## O-vacancy defect near the interface of an amorphous HfO2 film on amorphous InGa3Zn2O8, 1.4 Å into the amorphous InGa3Zn2O8 from interface 1, at a site bonded to 2 Ga + 1 Hf
HSE06 results
remark: one site in one model
net spin magnetic moment in charge state 0: 0.00 μB
shortest Ga–Hf separation across the vacancy, charge state 0: 4.53 angstrom

## coincidence interface of Cu(111) with C-terminated 3C-SiC(-1-1-1), matched at 13:9 surface cells, rotated by 13.9°, SiC strained by -1.4% and -1.4%
r2SCAN results
remark: not checked against measurements; an idealized interface
work of separation on the Cu side of the interface, with the Cu interfacial layer left behind: 3.39 J/m2

## Pd_3 cluster on the clean AlN(10-10) surface, unreacted with the surface
rev-vdW-DF2 results
remark: the same calculation in r2SCAN+rVV10 missed its lab check
energy of the heaped or upright form less the flat-lying form: 1.24 eV

## HCl adsorbed on GaAs(100)-(2×2), ending in As dimers with one H each, coverage 0.78 per nm², intact
r2SCAN+rVV10 results
shortest nonbonded distance from H of the adsorbed species to As of the substrate surface: 2.38 angstrom
largest change in chlorine-hydrogen bond length on adsorption: 0.031 angstrom

## bare, unpassivated NiSi(010) (space group No. 62, Pnma setting, b shortest), Cl atom (bonded to Si of the surface) of reacted SiCl2 (split into ClSi (on Ni and Si) and Cl (on Si)), coverage 0.89 per nm²
RPBE ΔSCF on r2SCAN+rVV10 geometries results
remark: not checked against measurements; the thin slab distorts; the surface is metastable, as it has a lower form; other products may be lower
Cl 2p3/2 binding energy shift relative to Cl bonded to Si in gas-phase SiCl2 (work function of the adsorbate-free surface added): -2.92 eV

## Sc-substituted polar orthorhombic ZrO2 with Sc on 6.25% of cation sites and 1.56% of the O sites vacant to compensate it, (111) film at +3% biaxial strain, one quasi-random Zr30Sc2O63 cell, uniform polarization reversal through the tetragonal structure
r2SCAN+rVV10 results
remark: the polar phase is strongly distorted; the tetragonal structure is distorted
volume per cation site (TS): 34.81 Å³
calculated band-gap energy (at the transition state): 4.13 eV

## tetragonal (P42/nmc) HfO2 with Sb on 18.8% of the cation sites and compensating vacancies on 4.69% of the O sites, stress-free, one quasi-random Hf26Sb6O61 cell
r2SCAN results
remark: the same calculation in r2SCAN+rVV10 missed its lab check; the tetragonal cell is distorted, and is tetragonal only on average
mean static dielectric constant at fixed strain: 29.0
ε_min^S (static, smallest principal value): 23.0
intermediate principal static dielectric constant (strain-clamped): 30.8
largest principal static dielectric constant at fixed strain: 33.3

## amorphous indium gallium zinc oxide with an atomic ratio of In:Ga:Zn = 1:1:2, O atom (neighbours Zn at 1.96 Å (which has 4 O), In at 2.17 Å (4 O), In at 2.18 Å (6 O), In at 2.22 Å (5 O); 2.86 Å from the defect) at an O vacancy holding one H (charge +1; as H on metal; the missing O was bonded to 2 In and 2 Zn; nearest metals Zn at 1.9 Å, In at 2.1 Å, In at 2.5 Å, Zn at 3.0 Å and Ga at 3.4 Å)
LAK ΔSCF on r2SCAN geometries results
remark: not checked against measurements; a learned potential made the glass; without the cell's charged background, about 0.2 eV higher per unit of positive charge
O 1s core-level binding energy shift relative to the O average in the defect-free film: 0.43 eV

## Mo(100) with one Mo atom 1.4 Å below the surface replaced by Ru
rev-vdW-DF2 results
remark: this method missed its lab check on pure metals
ΔE_sub (Ru from Ru(s), Mo to Mo(s)): 0.53 eV
segregation energy relative to the equivalent site 4.6 Å below the surface (negative if this site is favored): 0.13 eV

## amorphous indium gallium zinc oxide with an atomic ratio of In:Ga:Zn = 1:3:6, O atom (bonded to 1 Ga and 2 Zn; 2.88 Å from the defect) at interstitial H (charge +1; as a hydroxyl; nearest metals Ga at 2.4 Å, Zn at 2.4 Å, Zn at 2.6 Å, Ga at 3.2 Å and Zn at 3.4 Å)
r2SCAN results
remark: not checked against measurements; a learned potential made the glass; without the cell's charged background, about 0.2 eV higher per unit of positive charge; with the core hole its sign may differ
initial-state contribution to the O 1s binding energy shift from the average over O atoms in the defect-free film: -0.01 eV
O 1s binding energy shift in the initial-state approximation, relative to the same atom without the defect: -0.06 eV

## reaction cod* → cyclo[CH2CH2CHCHCH2CHCHCH]* + H* on θ-CuAl2(001), cod: 1,5-cyclooctadiene
non-spin-polarized r2SCAN+rVV10//rev-vdW-DF2 results
remark: the same calculation in rev-vdW-DF2 missed its lab check; these minima needn't be the lowest
forward barrier height from the neighboring reactant-side minimum to the saddle point: 0.828 eV
reverse barrier height measured from the first local minimum past the saddle point: 0.304 eV

## missing O atom with S added, near the boundary of amorphous HfO2 on amorphous In3GaZn2O8, 0.1 Å into the amorphous HfO2 from interface 1
TASK results
remark: one site in one model; one charge is only metastable; the glass itself may hold the carrier; the same calculation in HSE06 missed its lab check
(+1/0) charge transition level above the a-In3GaZn2O8 VBM: -0.08 eV

## a-Si3N4 with 4.3 NH2/nm² and 4.3 NH/nm², reaction [C4H10O3Si]H* + MoO2Cl2 → [C4H10O3Si]MoO2Cl* + HCl at a full inhibitor layer of butyltrihydroxysilane (bound by Si(nBu)(OH)3 + NH2* → SiC4H11O3* + NH3; 3.4 per nm²), 1.16 nm² cell
r2SCAN+rVV10 results
remark: not checked against measurements; an unconfirmed saddle; its edge-sharing tetrahedra may be unusually reactive; one patch of a glass that a learned potential made; the slab has a lower form
transition-state energy relative to the separated reactants: 0.05 eV
barrier height measured from the adsorbed state: 0.64 eV

## rubidium (Im-3m), r2SCAN structure
LAK + Boltzmann transport with a constant relaxation time results
remark: the same calculation in r2SCAN missed its lab check on Hall coefficients for a constant mean free path
ordinary low-field Hall coefficient RH at 295 K (negative for electrons): -5.91 ×10⁻¹⁰ m³/C

## the third intermediate in the aqueous cleavage of the Ge-O bond of Ge(OH)F2-OGe(OH)3 (a cluster model of GeO2) by F⁻, 3 further explicit waters, etchant at 1 mol/L, associative path; at this point: adduct
ωB97M-V/SMD//B3LYP-D4 results
Ge–O(leaving group) Wiberg bond index: 0.32
IAO partial charge of the central Ge: 1.80 e
q_IAO(leaving O): -0.80 e

## InGaZnO4 (P2/m), Li on Zn's site next to a vacancy of O, with its cations ordered, on the O site with 3 In + 1 Zn neighbours at a mean 2.12 Å, net spin 0 μB at charge +1 and 1 μB at charge 0, in a metastable form at charge +1
DD-r2SCAN results
remark: one charge is never the lowest (negative U); from an extrapolated curve; such barriers missed their lab check, and real ones can be far lower
classical barrier for electron capture at charge state +1 (configuration-coordinate diagram): 0.03 eV
activation barrier for capture of an electron at charge +1, Marcus model: 0.04 eV
ΔEb for h⁺ capture (Marcus), initial charge state 0: 1.48 eV